{"formula": "ordered Ge0.3125Si0.6875", "sg": "Pm, No. 6", "case": "antimony dopant on a germanium site (Sb_Ge) (site 3 of 5), 1 out of 10", "xc": "BLYP", "remark": "doubtful: it includes the strain energy of another functional's geometry", "substitutional energy [eV]": 1.23}
{"formula": "ordered Mg0.5Zn0.5O", "sg": "P-6m2, No. 187", "case": "fluorine dopant on an oxygen site (F_O) (next to 3 Mg and 2 Zn), 1 out of 16", "xc": "SevenNet-0+D3(BJ) (machine-learned potential)", "substitutional energy [eV]": 0.52}
{"formula": "Mn2NF", "sg": "R-3m, No. 166", "case": "oxygen dopant on a fluorine site (O_F), 1 out of 7", "xc": "DFT (PBE)", "remark": "not the ground state", "substitutional energy [eV]": -0.30}
{"formula": "Mg6S5Se", "sg": "P3m1, No. 156", "case": "antimony dopant on a selenium site (Sb_Se), 1 out of 4", "xc": "DFT (PBE)", "remark": "doubtful: it includes the strain energy of another functional's geometry", "substitutional energy [eV]": 3.46}